Formula; Symmetry; System; Functional; Remark; Result
gas-phase ligand exchange SiH3N(CH3)2 + Al(N(CH3)2)3 → SiH2(N(CH3)2)2 + AlH(N(CH3)2)2; -; -; r²SCAN-D4//ωB97X-D3(BJ); "not checked against measurements; the saddle lies below the separated products; a lower saddle may exist"; H(TS) − H(separated reactants) at 298 K on the singlet (S = 0) surface -6.6 kJ/mol
reaction Mo(C6H6)* + O* → Mo(cyclo[CCHCHCHCHCH])* + OH* on Mo(110); -; -; r²SCAN+rVV10//rev-vdW-DF2; this method puts whole depositions too far uphill; reaction energy with each species adsorbed separately 0.72 eV
a vacancy of O at the 180° domain wall on (010) in polar orthorhombic (Pca21) HfO2; -; with the tetragonal pattern kept and the polar layers in register, charge +1, defect at (0.25, 0.75, 0.25) of the non-polar parent's cell, 3-fold O site, one defect per 53 Å² of wall, wall moving with oxygen staying in its cation tetrahedron; r²SCAN on r²SCAN+rVV10 geometries; not checked against measurements; clean-wall barrier for an equal wall area 0.282 eV
monoclinic Hf1 O4 Zr1; Pc, No. 7; H interstitial, -1 charge state, polar o-phase, Hf and Zr ordered on alternate (001) planes; DFT-r2SCAN; -; "Bader charge on a single O atom at 3.8 Å from the defect centre -1.34 e; Bader charge on a single O atom at 4.0 Å from the defect centre -1.32 e; Bader charge on a single Zr atom at 4.1 Å from the defect centre 2.66 e; Bader charge on a single O atom at 4.2 Å from the defect centre -1.32 e; Bader charge on a single O atom at 4.8 Å from the defect centre -1.32 e"
α-quartz SiO₂; P3₂21, No. 154; complex of C at the O position and B at the Si position, charge -1, spin 1, about C1 symmetry, nucleus: O with 2 Si at 1.60 to 1.64 Å, 2.84 Å from the atom with the most spin; r²SCAN on HSE06 geometries; -; "quadrupolar coupling constant χ of oxygen-17 -4.86 MHz; spin density integrated over the atom's Voronoi cell 0.032 electrons"
Cu/Cu(111), single adatom at an A-type step with alternating Cu and Si edge atoms; -; -; transition-state theory on PBEsol with r²SCAN+rVV10's prefactor; "the same calculation in r2SCAN+rVV10 missed its lab check on barriers; the added element's arrangement is assumed; the prefactor is assumed, and may be tenfold off"; "k_ex,down per path (T = 25 °C) 3.8e+08 s⁻¹; k_ex,down per path (T = 100 °C) 2.1e+09 s⁻¹; k_ex,down per path (T = 250 °C) 1.5e+10 s⁻¹; k_ex,down per path (T = 400 °C) 4.6e+10 s⁻¹"
Br⁻ + IrCl₂⁺ ion-pair channel of gas-phase IrCl₂Br under electron impact; -; -; CCSD(T)//ωB97X-D3(BJ); not checked against measurements; 0 K thermochemical threshold energy 8.68 eV
gas-phase reaction BHCl2 → BCl2 + H; -; -; PBE0-D3(BJ); -; "initial-state B-H bond length for the ligand that is lost 1.186 Å; total WMBO to the leaving ligand 0.95; inverse compliance constant of the breaking bond 395 N/m; QTAIM charge of the leaving ligand in the reactant -0.60 e; D_e to unrelaxed fragments 442 kJ/mol"
(111) intrinsic stacking fault in a random fcc Au₀.₉₁₇Ni₀.₀₈₃ alloy; -; no segregation; RPBE on r²SCAN geometries; the same calculation in r2SCAN missed its lab check; SFE 38.9 mJ/m²
InGaZnO4; P2/m; Zn on Ga's site next to interstitial H, with its cations ordered, in its lowest form at each charge; DD-r²SCAN; not checked against measurements; "relaxation volume ΔV_rel of the 0 charge state 6.5 Å^3; biaxial strain coefficient of the formation energy, (001) plane, tensile strain positive, charge state q = 0 -6 meV/%; strain coefficient of the formation energy for uniaxial stress along [100], tension positive, charge state q = 0 -7 meV/%"
trigonal Ge1 I1 La1; P3̄m1, No. 164; r2SCAN-relaxed structure; LAK; without dispersion, so weakly bound layers or chains may lie too far apart; mean Fermi velocity v_F 5.76 ×10⁵ m/s
Al₀.₂₅Ga₀.₇₅As grown pseudomorphically on GaAs(001); -; mean line of the regular Ga atoms inside the GaAs in a stack; PBEsol ΔSCF on HSE06 geometries; "one small model of the interface; the alloy is an ordered stand-in"; Ga 2p binding energy relative to gas-phase GaCl₃ (solid referenced to the GaAs valence band maximum, gas to the vacuum level) -9.14 eV
bare C54-TiSi₂(001) slab; -; "reaction MoO2(acac)2 → MoO(acac)2* + O* (with further changes of bonds; MoO2(acac)2 = bis(acetylacetonato)dioxomolybdenum), slab cell with a surface area of 1.57 nm²"; optB88-vdW//r²SCAN+rVV10; "r2SCAN+rVV10 missed its lab check on barriers; a higher saddle may lie on the way; its electronic state is in doubt; other bonds change too; the slab has a lower form"; "apparent activation energy relative to the separated reactants -5.49 eV; highest barrier measured from an on-path minimum 0.05 eV"
asymmetrical tilt boundary (1̄ 7 6̄)/(2̄ 3 1̄) in face-centered cubic iridium, tilt axis [111], misorientation 33.3°; -; -; DFT-r2SCAN; -; circumradius of the largest empty Delaunay sphere through the nuclei 2.31 Å
an interstitial O2 molecule in amorphous In-Ga-Zn oxide (In:Ga:Zn = 3:1:2); -; at a site beside a void where it rests at charge 0 as a triplet O2 molecule, with O bonded to no metal, and O bonded to no metal, Fermi level at the conduction band minimum, against O2 gas; HISS; "a learned potential made the glass; not checked against measurements, and a related check on crystals missed; without dispersion; one site in one model"; "defect formation energy E^f[X^q] for q = 0 0.70 eV; defect formation energy E^f[X^q] for q = -1 0.02 eV; defect formation energy E^f[X^q] for q = -2 -0.13 eV"
surface-fluorinated β-Ga₂O₃(010), 11.6 F nm⁻²; -; ligand transfer F* + CCl4 → Cl* + CFCl3, which hands Cl to a top Ga atom (originally bonded to 3 F and 2 O), A = 1.37 nm² per surface cell; RPBE//r²SCAN+rVV10; "not checked against measurements; includes a rearrangement after desorption; the ligand ends on another atom; the surface is metastable, as it has a lower form"; desorption energy of the volatile product -0.98 eV
Si(OSiH₃)(OH)₂–CH₃ + HF₂⁻(aq) (Si–C cleavage, low-k SiCOH cluster model); -; 1 M etchant, 3 more waters treated explicitly, associative channel; ωB97M-V/SMD//B3LYP-D4; this method missed its lab check; "Gibbs free energy barrier at 25 °C (largest rise from the reactants or any preceding minimum) 153.7 kJ/mol; base-10 logarithm of the per-bond Eyring rate in s⁻¹ at 25 °C and an etchant concentration of 1 mol L⁻¹ -14.1; log10 k_Eyring (second order, per bond, k in L mol⁻¹ s⁻¹, dilute limit, 25 °C) -14.1"
gaseous BH3(SMe2)⁺; -; doublet, cation of: (dimethyl sulfide)trihydridoboron; ωB97X-D3(BJ); -; "shortest B–H bond length (central atom to ligand) 1.183 Å; longest B(center)–H(ligand) distance 1.272 Å; distance between the boron and sulfur atoms 1.854 Å; smallest angle subtended at boron by two bonded hydrogen atoms 56 deg; widest H–B–H angle 121 deg; smallest H–B–S bond angle 113 deg"
cubic N1 Ti1; Fm3̄m, No. 225; pulled along [100] under a steady isostatic pressure of 8 GPa, otherwise free to deform, stress and strain zeroed after pressurization; DFT-PBEsol; -; "tensile stress (true) at 1% extension 6.57 GPa; tensile stress (true) at 2.5% extension 15.0 GPa; tensile stress (true) at 5% extension 25.9 GPa; tensile stress (true) at 7.5% extension 33.8 GPa"
free pair of neutral krypton and lead atoms; -; lowest-energy electronic solution found, head-on encounter, energy as E_CM; scalar-relativistic Hartree-Fock; "not checked against measurements; lacks spin-orbit coupling, which matters here"; "r_min(E = 1 eV) 2.620 Å; r_min(E = 3 eV) 2.285 Å; r_min(E = 10 eV) 1.918 Å; r_min(E = 30 eV) 1.592 Å; r_min(E = 100 eV) 1.252 Å"
a regular Si-N bond near the interface of nitrided SiO2 on Si(001); -; 1.5 Å into the amorphous SiO2 from interface 1, total charge 0, reaction: Si-N + H2O → Si-OH + H-N; r²SCAN+rVV10; "one path at one site in one model; not checked against measurements"; "initial-state energy on the reaction path, measured from the bare neutral site and isolated H₂O 0.32 eV; E_TS relative to neutral site + H₂O(g) 1.49 eV; final-state energy relative to the isolated neutral site and gas-phase H₂O 0.54 eV"
reaction dmpd* → CH3C(CH)CHC(CH2)CH3* + H* on Ru(10-15); -; dmpd: 2,4-dimethylpentadienyl; harmonic transition-state theory on RPBE//rev-vdW-DF2; -; "log10(k_1/s⁻¹), forward step, T = 200 °C 6.6; log10(k_1/s⁻¹), forward step, T = 300 °C 7.8; log10(k_1/s⁻¹), forward step, T = 400 °C 8.7; log10 k_b (s⁻¹ per site, unit coverages) at 300 °C 11.3"
interstitial H near the interfaces of Hf₀.₅Zr₀.₅O₂ over SiO₂ on Si(001); -; d = 1.0 Å into Si from interface 1, upper SiO₂/Si(001) face, 2-fold Si coordination for q = +1, 1-fold for q = -1; TASK; "one site in one model; not converged with the cell's size; its depth differs with its charge; the same calculation in HSE06 missed its lab check"; E_t − E_v (+1/-1), Si 0.47 eV
Σ33 (441)[1-10] symmetric tilt grain boundary in rock-salt MgO; -; -; DFT-r2SCAN; -; r_void,max (void center to nearest nucleus) 1.87 Å